Computed values

ordered In1.5Al0.5O3 (space group R-3), ordered, space group R3, 12% unlike pairs by PBEsol => energy relative to the R3 ordering with 50% unlike pairs 22.35 meV per atom